DFT results

| crystal | system | functional | remark | result |
|---|---|---|---|---|
| amorphous WO3 slab with a surface OH density of 4.1 per nm², modeling the native oxide on tungsten | Hf(NO3)4 adsorbed, A = 1.46 nm² per cell | r2SCAN+rVV10 | one patch of a glass that a learned potential made | minimum Hf(molecule)–O(surface) distance 2.14 Å; minimum O(molecule)–H(surface) distance 1.74 Å; minimum N(molecule)–H(surface) distance 2.37 Å; maximum relative elongation of the molecule's Hf–O bonds on adsorption 5 %; Bader net charge of the adsorbate -0.07 e |
| a-SiO2 (4.1 OH/nm²) | Hf(NO3)4 adsorbed, A = 1.45 nm² per cell | r2SCAN+rVV10 | one patch of a glass that a learned potential made; the slab has a lower form | minimum Hf(molecule)–O(surface) distance 2.30 Å; minimum O(molecule)–H(surface) distance 1.88 Å; maximum relative elongation of the molecule's Hf–O bonds on adsorption 8 %; Bader net charge of the adsorbate -0.08 e |
| Cu2O(100) with 5.6 bridging OH per nm² (a model of copper's native oxide) | HfCl4 adsorbed on a full inhibitor layer of bis(dimethylamino)dimethylsilane (bound by SiMe2(NMe2)2 + H* → SiC4H12N* + C2H7N; 1.4 per nm²), 1.43 nm² cell | r2SCAN+rVV10 | - | minimum Hf(molecule)–O(surface) distance 2.29 Å; z-position of the precursor Hf relative to the top heavy atom of the undisturbed layer -1.3 Å; Bader net charge of the adsorbate -0.12 e |
| a-TiO2 (4.1 OH/nm²) | Hf(NO3)4 adsorbed, A = 1.46 nm² per cell | r2SCAN+rVV10 | one patch of a glass that a learned potential made | minimum Hf(molecule)–O(surface) distance 2.10 Å; minimum O(molecule)–Ti(surface) distance 2.30 Å; maximum relative elongation of the molecule's Hf–O bonds on adsorption 10 %; Bader net charge of the adsorbate -0.09 e |